## hydroxylated α-Al2O3(0001), with 15.3 bridging OH per nm², reaction O-H* + Hf(NEt2)4 → O-Hf(NEt2)3* + HNEt2 (first ligand exchange), 1.37 nm² cell
r2SCAN+rVV10 results
remark: this method missed its lab check on barriers; a higher saddle may lie on the way; includes a rearrangement after desorption
overall barrier (largest rise from any state to a later one, desorption included): 0.71 eV